With DD-r²SCANH, we obtain for AsFO [R-3m, No. 166] a theoretical electronic band gap of 5.3 eV.